Computed values

Calculations on the model's 2 N atoms bonded to three Ga and one Si in the Al0.25Ga0.75N in a stack of slab of Al<sub>0.25</sub>Ga<sub>0.75</sub>N with SiO<sub>2</sub>-covered polar faces with PBEsol on HSE06 geometries (remark: atoms' shifts narrowly missed their lab check; one small model of the interface) yield a mean initial-state N 1s binding-energy shift (relative to the mean line inside the Al0.25Ga0.75N) of 0.40 eV, a lowest initial-state N 1s binding-energy shift (relative to the mean line inside the Al0.25Ga0.75N) of 0.10 eV and a highest initial-state N 1s binding-energy shift (relative to the mean line inside the Al0.25Ga0.75N) of 0.69 eV.
Calculations on the model's 60 N atoms bonded to six Ti in the electrode in a stack of orthorhombic Hf0.5Zr0.5O2 between TiN(111) electrodes with PBEsol on r²SCAN geometries (remark: atoms' shifts narrowly missed their lab check; one small model of the interface; the stack's own moments are left out) yield a mean initial-state N 1s binding-energy shift (relative to the mean line inside the electrode) of 0.21 eV, a lowest initial-state N 1s binding-energy shift (relative to the mean line inside the electrode) of -0.03 eV and a highest initial-state N 1s binding-energy shift (relative to the mean line inside the electrode) of 0.43 eV.
Calculations on the model's 4 N atoms bonded to five Ti and one Zr in the electrode in a stack of amorphous ZrO<sub>2</sub> capacitor with TiN(001) electrodes and 5.2 excess O atoms per nm² with PBEsol on r²SCAN geometries (remark: atoms' shifts narrowly missed their lab check; one small model of the interface) yield a mean initial-state N 1s binding-energy shift (relative to the mean line inside the electrode) of -0.47 eV, a lowest initial-state N 1s binding-energy shift (relative to the mean line inside the electrode) of -0.49 eV and a highest initial-state N 1s binding-energy shift (relative to the mean line inside the electrode) of -0.45 eV.
With PBEsol on HSE06 geometries, we obtain for the model's 4 N atoms bonded to three Ga and one Al in the GaN in a stack of epitaxial Al<sub>0.25</sub>Ga<sub>0.75</sub>N constrained to the in-plane lattice of its GaN(0001) substrate (remark: atoms' shifts narrowly missed their lab check; one small model of the interface; the alloy is an ordered stand-in) a mean initial-state N 1s binding-energy shift (relative to the mean line inside the GaN) of -0.25 eV, a lowest initial-state N 1s binding-energy shift (relative to the mean line inside the GaN) of -0.25 eV and a highest initial-state N 1s binding-energy shift (relative to the mean line inside the GaN) of -0.25 eV.
Calculations on the model's 56 N atoms bonded to three Si in the amorphous Si3N4 in a stack of Si(001) with an overlayer of Si<sub>3</sub>N<sub>4</sub> with PBEsol on HSE06 geometries (remark: atoms' shifts narrowly missed their lab check; one small model of the interface) yield a mean initial-state N 1s binding-energy shift (relative to the mean line inside the amorphous Si3N4) of 0.02 eV, a lowest initial-state N 1s binding-energy shift (relative to the mean line inside the amorphous Si3N4) of -0.89 eV and a highest initial-state N 1s binding-energy shift (relative to the mean line inside the amorphous Si3N4) of 0.95 eV.
With PBEsol on r²SCAN geometries, we obtain for the model's 10 N atoms bonded to five Ta and one Al in the electrode in a stack of amorphous Al<sub>2</sub>O<sub>3</sub> sandwiched between TaN(001) electrodes (remark: atoms' shifts narrowly missed their lab check; one small model of the interface; the stack has a lower, rebuilt form) a mean initial-state N 1s binding-energy shift (relative to the mean line inside the electrode) of -0.24 eV, a lowest initial-state N 1s binding-energy shift (relative to the mean line inside the electrode) of -0.57 eV and a highest initial-state N 1s binding-energy shift (relative to the mean line inside the electrode) of 0.07 eV.
Calculations on the model's 3 N atoms bonded to three Ga in the GaN in a stack of slab of GaN with Si<sub>3</sub>N<sub>4</sub>-covered polar faces with PBEsol on HSE06 geometries (remark: atoms' shifts narrowly missed their lab check; one small model of the interface) yield a mean initial-state N 1s binding-energy shift (relative to the mean line inside the GaN) of -1.05 eV, a lowest initial-state N 1s binding-energy shift (relative to the mean line inside the GaN) of -1.16 eV and a highest initial-state N 1s binding-energy shift (relative to the mean line inside the GaN) of -0.83 eV.
Calculations on the model's 5 N atoms bonded to five Ta and one Hf in the electrode in a stack of amorphous HfO2 between TaN(001) electrodes with 4.8 more O per nm² with PBEsol on r²SCAN geometries (remark: atoms' shifts narrowly missed their lab check; one small model of the interface; the stack has a lower, rebuilt form) yield a mean initial-state N 1s binding-energy shift (relative to the mean line inside the electrode) of -0.26 eV, a lowest initial-state N 1s binding-energy shift (relative to the mean line inside the electrode) of -0.36 eV and a highest initial-state N 1s binding-energy shift (relative to the mean line inside the electrode) of -0.13 eV.
With PBEsol on HSE06 geometries, we obtain for the model's 14 N atoms bonded to three Ga and one Si in the GaN in a stack of SiO<sub>2</sub>-covered GaN(1-100) (remark: atoms' shifts narrowly missed their lab check; one small model of the interface) a mean initial-state N 1s binding-energy shift (relative to the mean line inside the GaN) of 0.03 eV, a lowest initial-state N 1s binding-energy shift (relative to the mean line inside the GaN) of -0.47 eV and a highest initial-state N 1s binding-energy shift (relative to the mean line inside the GaN) of 0.66 eV.